DFT results

Compound  Case  Theory  Remark  Adsorption-induced work function change [eV]  Maximum harmonic vibrational wavenumber of the adsorbate [cm^-1]
AlH(CH3)2 adsorbed on Al-terminated Al3Ta(110) precovered with 8.6 CH3 per nm²  1.4 nm² cell  rev-vdW-DF2  an adsorbed state may be short-lived; the layer has a lower arrangement that the search missed  0.29  3000